Simulation summary

1. ZrCpCl2 adsorbed on Al-terminated D023-ZrAl3(110): r2SCAN+rVV10//rev-vdW-DF2 (remark: the same calculation in rev-vdW-DF2 missed its lab check) formation energy ΔE_f with respect to solid zirconium and gaseous CH4, HCl and H2 0.41 eV
2. O interstitial (O_i) near the interface, o-Hf0.5Zr0.5O2(100) on a-Al2O3, 2.4 Å into the amorphous Al2O3 from interface 1, bonded to 4 Al at charge 0, bonded to 3 Al at charge -2, Fermi level at the VBM of orthorhombic Hf0.5Zr0.5O2, against O2 molecules: DFT (r2SCAN) (remark: one site in one model; not checked against measurements) formation energy of the 0 charge state 0.84 eV
3. interstitial H near the interface of amorphous ZrO2 on amorphous Al2O3, 4.7 Å into the amorphous Al2O3 from interface 2, bonded to 1 O at charge +1, bonded to 2 Al at charge -1, Fermi level at the VBM of amorphous ZrO2, against H2 molecules: HISS (remark: one site in one model; not checked against measurements) formation energy of the 0 charge state 2.52 eV, formation energy of the -1 charge state 5.28 eV
4. Ni(EtCp) adsorbed on Al-terminated Ni2Al3(10-11): RPBE//rev-vdW-DF2 (remark: the same calculation in rev-vdW-DF2 missed its lab check) formation energy referenced to solid Ni and gas-phase CH4 and H2 6.23 eV